Task: estimate the PBEsol result for MnAuPd (space group I4mm) (remark: not the ground state).
Answer: elastic constant C33 191.6 GPa, elastic constant C44 84.09 GPa, largest spin moment on one atom 3.740 μB, magnetocrystalline anisotropy (positive for an easy axis) -0.406 meV/atom, magnetocrystalline anisotropy per volume (positive for an easy axis) -4.288 MJ/m³ and orbital moment of the most magnetic element 0.010 μB

Task: estimate the HSE06 result for Nb₃Ni₂ (space group P6₃/mmc).
Answer: elastic constant C33 266.6 GPa, elastic constant C44 76.74 GPa, Poisson's ratio (Hill average) 0.393, longitudinal speed of sound in a polycrystal 5.391 km/s, transverse speed of sound in a polycrystal 2.268 km/s and elastic Debye temperature 301.6 K

Task: estimate the HSE06 result for Nb2TaAu2 (space group I4/mmm).
Answer: elastic constant C33 289.9 GPa, elastic constant C44 70.64 GPa, Poisson's ratio (Hill average) 0.338, longitudinal speed of sound in a polycrystal 4.510 km/s, transverse speed of sound in a polycrystal 2.230 km/s and elastic Debye temperature 286.8 K

Task: estimate the PBEsol result for Ni₂AuCuSn₄ (space group P-3m1).
Answer: elastic constant C33 183.0 GPa, elastic constant C44 65.19 GPa, Poisson's ratio (Hill average) 0.325, longitudinal speed of sound in a polycrystal 4.217 km/s, transverse speed of sound in a polycrystal 2.148 km/s and elastic Debye temperature 271.9 K

Q: What does r2SCAN give for La₃AgN₃ (space group P4/mmm)?
A: The elastic constant C33 is 236.9 GPa, the elastic constant C44 is 52.86 GPa, the Poisson's ratio (Hill average) is 0.277, the longitudinal speed of sound in a polycrystal is 5.224 km/s, the transverse speed of sound in a polycrystal is 2.901 km/s and the elastic Debye temperature is 363.1 K.

Task: estimate the PBEsol result for InScO₃ (space group P6₃/mmc).
Answer: elastic constant C33 252.3 GPa, elastic constant C44 63.65 GPa, Poisson's ratio (Hill average) 0.336, longitudinal speed of sound in a polycrystal 6.756 km/s, transverse speed of sound in a polycrystal 3.357 km/s and elastic Debye temperature 479.7 K

Task: estimate the PBEsol result for NaAcFeH₆ (space group P3m1).
Answer: elastic constant C33 86.89 GPa, elastic constant C44 19.77 GPa, Poisson's ratio (Hill average) 0.281, longitudinal speed of sound in a polycrystal 4.171 km/s, transverse speed of sound in a polycrystal 2.301 km/s and elastic Debye temperature 352.9 K

Q: What does PBEsol give for Cs₂SnCl₅Br (space group I4mm)?
A: The elastic constant C33 is 17.11 GPa, the elastic constant C44 is 7.76 GPa, the Poisson's ratio (Hill average) is 0.265, the longitudinal speed of sound in a polycrystal is 2.297 km/s, the transverse speed of sound in a polycrystal is 1.298 km/s and the elastic Debye temperature is 136.2 K.

Q: What does r2SCAN give for Ca₂HfO₄ (space group I4/mmm) (under 15 GPa pressure)?
A: The elastic constant C33 is 361.7 GPa, the elastic constant C44 is 67.15 GPa, the Poisson's ratio (Hill average) is 0.302, the longitudinal speed of sound in a polycrystal is 7.441 km/s, the transverse speed of sound in a polycrystal is 3.962 km/s and the elastic Debye temperature is 561.9 K.

Task: estimate the PBEsol result for Y₃PtAg₂ (space group P4/mmm).
Answer: elastic constant C33 121.7 GPa, elastic constant C44 38.82 GPa, Poisson's ratio (Hill average) 0.319, longitudinal speed of sound in a polycrystal 3.996 km/s, transverse speed of sound in a polycrystal 2.061 km/s and elastic Debye temperature 244.7 K

Task: estimate the r2SCAN result for KIrSe₂ (space group P-3m1) (in the unit cell of KIrS₂).
Answer: elastic constant C33 149.7 GPa, elastic constant C44 55.57 GPa, Poisson's ratio (Hill average) 0.325, longitudinal speed of sound in a polycrystal 4.693 km/s, transverse speed of sound in a polycrystal 2.388 km/s and elastic Debye temperature 291.9 K

Q: What does PBEsol give for Ta₂Co₃Si (space group P6₃/mmc)?
A: The elastic constant C33 is 496.3 GPa, the elastic constant C44 is 103.1 GPa, the Poisson's ratio (Hill average) is 0.283, the longitudinal speed of sound in a polycrystal is 5.958 km/s, the transverse speed of sound in a polycrystal is 3.279 km/s and the elastic Debye temperature is 470.4 K.

Q: What does r2SCAN give for CoNi₂Sn₃ (space group P-3m1) (in the unit cell of CoNi₂Al₃)?
A: The elastic constant C33 is 650.7 GPa, the elastic constant C44 is 96.29 GPa, the Poisson's ratio (Hill average) is 0.391, the longitudinal speed of sound in a polycrystal is 6.883 km/s, the transverse speed of sound in a polycrystal is 2.916 km/s and the elastic Debye temperature is 433.5 K.

Task: estimate the r2SCAN result for K₃TeO₃F₃ (space group R3).
Answer: elastic constant C33 42.01 GPa, elastic constant C44 20.76 GPa, Poisson's ratio (Hill average) 0.303, longitudinal speed of sound in a polycrystal 4.235 km/s, transverse speed of sound in a polycrystal 2.252 km/s and elastic Debye temperature 291.0 K

Q: What does r2SCAN give for Mg₂TiNbIr₂Zn₂ (space group P-4m2)?
A: The elastic constant C33 is 197.3 GPa, the elastic constant C44 is 83.25 GPa, the Poisson's ratio (Hill average) is 0.343, the longitudinal speed of sound in a polycrystal is 4.911 km/s, the transverse speed of sound in a polycrystal is 2.403 km/s and the elastic Debye temperature is 323.2 K.

Q: What does LDA give for Y₆FeAs₂ (space group P-62m)?
A: The elastic constant C33 is 110.0 GPa, the elastic constant C44 is 50.50 GPa, the largest spin moment on one atom is 0.000 μB, the Poisson's ratio (Hill average) is 0.289, the longitudinal speed of sound in a polycrystal is 4.538 km/s and the transverse speed of sound in a polycrystal is 2.471 km/s.

Q: What does r2SCAN give for TlRbLi₂Te₂ (space group P4mm) (in the unit cell of CsRbLi₂Te₂)?
A: The elastic constant C33 is 13.77 GPa, the elastic constant C44 is 1.26 GPa and the Poisson's ratio (Hill average) is 0.291.

Q: What does PBEsol give for CsYS2 (space group P63/mmc)?
A: The elastic constant C33 is 90.46 GPa, the elastic constant C44 is 25.64 GPa, the Poisson's ratio (Hill average) is 0.253, the longitudinal speed of sound in a polycrystal is 4.372 km/s, the transverse speed of sound in a polycrystal is 2.514 km/s and the elastic Debye temperature is 274.2 K.

Task: estimate the PBEsol result for HfPd₉Ga₂ (space group P4/mmm) (in the unit cell of HfPd₉Sn₂).
Answer: elastic constant C33 172.3 GPa, elastic constant C44 69.94 GPa, Poisson's ratio (Hill average) 0.334, longitudinal speed of sound in a polycrystal 4.287 km/s, transverse speed of sound in a polycrystal 2.139 km/s and elastic Debye temperature 285.8 K

Task: estimate the HISS result for Sc4Bi2PSe (space group P4/mmm).
Answer: elastic constant C33 179.3 GPa, elastic constant C44 40.27 GPa, Poisson's ratio (Hill average) 0.236, longitudinal speed of sound in a polycrystal 4.870 km/s, transverse speed of sound in a polycrystal 2.864 km/s and elastic Debye temperature 331.2 K

Q: What does r²SCAN+D3(BJ) give for carbon disulfide (space group P4₂/mnm) (under 1.5 GPa pressure)?
A: The elastic constant C33 is 22.03 GPa, the elastic constant C44 is 6.81 GPa and the Poisson's ratio (Hill average) is 0.386.

Q: What does CAM-B3LYP give for ordered ZnSe₀.₂Te₀.₈ (space group I-4m2)?
A: The elastic constant C33 is 77.18 GPa, the elastic constant C44 is 37.27 GPa, the Poisson's ratio (Hill average) is 0.270, the longitudinal speed of sound in a polycrystal is 4.061 km/s, the transverse speed of sound in a polycrystal is 2.279 km/s and the elastic Debye temperature is 249.2 K.

Q: What does PBEsol give for CsNa₂P (space group R-3m)?
A: The elastic constant C33 is 17.57 GPa, the elastic constant C44 is 5.46 GPa, the Poisson's ratio (Hill average) is 0.213, the longitudinal speed of sound in a polycrystal is 3.161 km/s, the transverse speed of sound in a polycrystal is 1.908 km/s and the elastic Debye temperature is 198.8 K.

Q: What does HSE06 give for ScZr₄TiGe₄ (space group P4/m)?
A: The elastic constant C33 is 223.5 GPa, the elastic constant C44 is 110.9 GPa, the Poisson's ratio (Hill average) is 0.242, the longitudinal speed of sound in a polycrystal is 6.040 km/s, the transverse speed of sound in a polycrystal is 3.526 km/s and the elastic Debye temperature is 437.4 K.

Q: What does r2SCAN give for HfCoIn₅ (space group P4/mmm)?
A: The elastic constant C33 is 145.7 GPa, the elastic constant C44 is 30.93 GPa, the Poisson's ratio (Hill average) is 0.321, the longitudinal speed of sound in a polycrystal is 3.898 km/s, the transverse speed of sound in a polycrystal is 2.000 km/s and the elastic Debye temperature is 242.9 K.

Q: What does HSE06 give for Zr2CuAs2 (space group P63/mmc)?
A: The elastic constant C33 is 155.0 GPa, the elastic constant C44 is 82.32 GPa, the Poisson's ratio (Hill average) is 0.304, the longitudinal speed of sound in a polycrystal is 5.334 km/s, the transverse speed of sound in a polycrystal is 2.829 km/s and the elastic Debye temperature is 360.4 K.

Q: What does PBEsol give for Ta₂W₃Mo₂ (space group R-3m)?
A: The elastic constant C33 is 410.2 GPa, the elastic constant C44 is 138.8 GPa, the Poisson's ratio (Hill average) is 0.306, the longitudinal speed of sound in a polycrystal is 5.220 km/s, the transverse speed of sound in a polycrystal is 2.760 km/s and the elastic Debye temperature is 364.4 K.

Task: estimate the PBEsol result for NiWSb₂ (space group P6₃/mmc).
Answer: elastic constant C33 235.7 GPa, elastic constant C44 118.4 GPa, Poisson's ratio (Hill average) 0.303, longitudinal speed of sound in a polycrystal 4.609 km/s, transverse speed of sound in a polycrystal 2.451 km/s and elastic Debye temperature 308.9 K

Q: What does r2SCAN give for ordered Pd₂AgMg₀.₅Zn₀.₅ (space group P4/mmm)?
A: The elastic constant C33 is 147.0 GPa, the elastic constant C44 is 71.93 GPa, the Poisson's ratio (Hill average) is 0.364, the longitudinal speed of sound in a polycrystal is 4.341 km/s, the transverse speed of sound in a polycrystal is 2.006 km/s and the elastic Debye temperature is 270.9 K.

Q: What does PBEsol give for RbBeP (space group P6₃/mmc)?
A: The elastic constant C33 is 86.50 GPa, the elastic constant C44 is 21.45 GPa, the Poisson's ratio (Hill average) is 0.201, the longitudinal speed of sound in a polycrystal is 5.401 km/s, the transverse speed of sound in a polycrystal is 3.306 km/s and the elastic Debye temperature is 388.5 K.

Q: What does r2SCAN give for PbSrPBr (space group R3m)?
A: The elastic constant C33 is 25.96 GPa, the elastic constant C44 is 10.88 GPa, the Poisson's ratio (Hill average) is 0.257, the longitudinal speed of sound in a polycrystal is 2.839 km/s, the transverse speed of sound in a polycrystal is 1.625 km/s and the elastic Debye temperature is 169.7 K.

Task: estimate the PBEsol result for Lu₄FeMg₃ (space group P4/mmm).
Answer: elastic constant C33 67.77 GPa, elastic constant C44 42.94 GPa, Poisson's ratio (Hill average) 0.262, longitudinal speed of sound in a polycrystal 3.572 km/s, transverse speed of sound in a polycrystal 2.029 km/s and elastic Debye temperature 236.7 K